Simulation summary

monoclinic ZnCuAg2Ba2F14 [C2/c]
functional: DFT (r2SCAN)
total magnetic moment per atom: 0.0 μB/atom

orthorhombic AmCoCu2Ba2O7 [Pmmm]
functional: r2SCAN+U
total magnetic moment per atom: 0.6 μB/atom

tetragonal PdMgCeGe2 [I-4m2]
functional: DFT (r2SCAN)
total magnetic moment per atom: 0.0 μB/atom

orthorhombic CoGdKO3 [Cmcm]
functional: r2SCAN+U
total magnetic moment per atom: 0.7 μB/atom

tetragonal CrMo2W [P4/mmm]
functional: DFT (r2SCAN)
total magnetic moment per atom: 0.1 μB/atom

orthorhombic Hf2FeF11 [Ibam]
functional: r2SCAN+U
total magnetic moment per atom: 0.0 μB/atom

D019 PtCo3
functional: DFT (r2SCAN)
total magnetic moment per atom: 1.5 μB/atom

trigonal LiCsSbCl6 [P312]
functional: r2SCAN+rVV10
total magnetic moment per atom: 0.0 μB/atom